With r²SCAN, we obtain for monoclinic Al2CuZr2 in No. 12 a 4d-projected local density of states at the Fermi level per eV per zirconium atom of 0.80, a 3d-projected local density of states at the Fermi level per eV per copper atom of 0.11 and a 3p-projected local density of states at the Fermi level per eV per aluminum atom of 0.21.
With r²SCAN, we obtain for orthorhombic PdNi4La in No. 65 a magnetic moment of 0.28 μB/atom.
Calculations on monoclinic Tm2PmK3O6 in No. 12 with r2SCAN shifted to the HSE06 gap (remark: 4f levels left out) yield an absorption threshold for vertical transitions at α = 1 μm⁻¹ of 5.65 eV, a calculated absorption threshold measured from the band-gap energy of 0.19 eV, an absorption threshold for vertical transitions at α = 10 μm⁻¹ of 5.78 eV, a direct absorption coefficient at 589 nm of 0.00 per μm and a theoretical maximum power conversion efficiency of a 0.5 μm thick solar cell from direct absorption of 0.0 %.
Calculations on orthorhombic ZnCu2CaSi in No. 44 with r²SCAN yield a plasma frequency of 5.61 eV, a root-mean-square Fermi velocity of 7.38 ×10⁵ m/s, a ρ0λ product of 12.5 ×10⁻¹⁶ Ω m², a minimum plasma energy ħω_p of 4.69 eV, a highest plasma frequency ωp in any direction of 6.65 eV and a resistivity scaling figure of merit ρλ for the best axis of 9.64 ×10⁻¹⁶ Ω m².
With r²SCAN, we obtain for trigonal V2Sr4O9 in No. 165 a conduction-band density-of-states effective mass of 19 m0, an effective density of states for electrons at T = 300 K of 2.1e+21 cm⁻³, a gap to the next-higher conduction band of 0.00 eV, a hole mass of 26 m0, a DOS effective mass m*_DOS (holes) of 19 m0 and an effective density of states at the valence band edge at 300 K of 2.1e+21 cm⁻³.
Calculations on orthorhombic CsN2H5 in No. 62 with GW (G₀W₀@r2SCAN) yield a calculated energy gap of 5.27 eV.
Calculations on orthorhombic RhNiLa2 in No. 38 with r²SCAN yield a minimum Ni–Rh interatomic distance of 2.79 angstrom, a minimum La–Rh interatomic distance of 2.93 angstrom and a minimum La–Ni interatomic distance of 2.94 angstrom.
With r²SCAN, we obtain for hexagonal Pt2IrMg3Y3 in No. 189 a single-crystal elastic constant C11 of 130 GPa, a single-crystal elastic constant C12 of 71.2 GPa, a single-crystal elastic constant C13 of 76.8 GPa, a single-crystal elastic constant C33 of 125 GPa and a single-crystal elastic constant C44 of 38.1 GPa.
With r2SCAN+U, we obtain for monoclinic CoZnF4 in No. 15 a hole band mass in a direction inclined at 11° to [001] of 14 m0, an effective hole mass parallel to b of 15 m0 and a hole mass 11° off the bc-plane normal of 21 m0.
Calculations on monoclinic Au6Pd2Cr in No. 12 with r²SCAN yield a largest sphere-integrated spin magnetic moment of 3.69 μB.
With r²SCAN, we obtain for VRu2Ir6 in C2/m a plasma frequency of 5.41 eV, a root-mean-square Fermi velocity of 4.08 ×10⁵ m/s, a ρ0λ product of 7.63 ×10⁻¹⁶ Ω m², a minimum plasma energy ħω_p of 5.09 eV, a highest plasma frequency ωp in any direction of 5.60 eV and a resistivity scaling figure of merit ρλ for the best axis of 7.17 ×10⁻¹⁶ Ω m².
With r2SCAN+U, we obtain for monoclinic NiZnLa2O6 in No. 12 (remark: elastically unstable) a single-crystal elastic constant C11 of 298 GPa, a single-crystal elastic constant C12 of 112 GPa, a single-crystal elastic constant C13 of 123 GPa, a single-crystal elastic constant C22 of 303 GPa, a single-crystal elastic constant C23 of 115 GPa and a single-crystal elastic constant C33 of 274 GPa.
With r²SCAN, we obtain for TaNiPt in Ama2 a L* (CIELAB colour) of 77, a color coordinate a* of 0.00, a CIELAB b* of -3 and a C* of 3.
Calculations on monoclinic TlRb4O3 in No. 9 with r2SCAN+rVV10 yield a Rb 4p electron count per atom (filled states) of 5.9, a normalized first moment of the occupied Rb 4p projected density of states about the VBM of -11.20 eV, a Tl 6s electron count per atom (filled states) of 1.2, a normalized first moment of the occupied Tl 6s projected density of states about the VBM of -5.19 eV, a Tl 6p electron count per atom (filled states) of 1.1 and a normalized first moment of the occupied Tl 6p projected density of states about the VBM of -1.93 eV.
With r²SCAN, we obtain for trigonal Al4MgY in No. 164 a bare intraband plasma frequency ħω_p of 3.99 eV, a smallest eigenvalue of the unscreened plasma frequency tensor of 3.73 eV, a lowest volume plasmon energy Ep of 14.42 eV, a localized surface plasmon resonance quality factor −ε1/ε2 at 633 nm of 0.23, a solar absorptance αs (opaque) of 30 % and a visible light transmission (VLT) through a 10 nm film of 12 %.
Calculations on orthorhombic MnY2S4 in No. 36 with r²SCAN yield an E(VB) − E(VB−1) in the spin channel of the valence-band maximum of 0.02 eV.
Calculations on Ti3V2Ge3 in P63/mcm with r²SCAN yield a heat of formation of -0.68 eV atom⁻¹.
With r2SCAN+rVV10, we obtain for Cs3ScNp2Se6 in C2/m a saturation magnetization of 0.24 T.
Calculations on BiCu3Se3 in R-3 with r²SCAN yield a B/G ratio of 4.09, a longitudinal wave speed cL of 2.78 km/s, a transverse wave speed cT of 1.19 km/s, an average sound velocity of 1.35 km/s, a characteristic Debye temperature Θ of 146 K and a minimum lattice thermal conductivity of 0.38 W m⁻¹ K⁻¹.
Calculations on triclinic C10H13NO4 in No. 2 with r2SCAN+rVV10 yield an electron band mass of 2.10 m0.
With r2SCAN+rVV10 shifted to the HSE06 gap, we obtain for BaHoCuTe3 in Cmcm a refractive index n (λ → ∞) of 2.84, an electronic part of the relative permittivity (εel) of 8.06, a RI at 589 nm of 3.25, a Δn(λ → ∞) of 0.094, a birefringence at a wavelength of 589 nm of 0.094 and an absorption threshold for vertical transitions at α = 1 μm⁻¹ of 1.89 eV.
With r2SCAN+rVV10 shifted to the HSE06 gap, we obtain for tetragonal SnZnRb2Te4 in No. 121 a calculated absorption threshold measured from the band-gap energy of 0.81 eV, an absorption threshold for vertical transitions at α = 10 μm⁻¹ of 2.43 eV, a direct absorption coefficient at 589 nm of 0.082 per μm and a theoretical maximum power conversion efficiency of a 0.5 μm thick solar cell from direct absorption of 10.6 %.
Calculations on monoclinic SnPd2Ca2 in No. 15 with r²SCAN yield an absorption cross section per unit volume of a small sphere in water from 400 to 700 nm of 28 μm²/μm³ and an absorption cross section per unit volume of a small sphere in water from 700 to 1350 nm of 5.8 μm²/μm³.
Calculations on rhombohedral In4AuIr2 in No. 166 with r²SCAN yield a single-crystal elastic constant C11 of 115 GPa, a single-crystal elastic constant C12 of 79.1 GPa, a single-crystal elastic constant C13 of 91.2 GPa, a single-crystal elastic constant C33 of 184 GPa, a single-crystal elastic constant C44 of 24.8 GPa and a single-crystal elastic constant C14 of -2.3 GPa.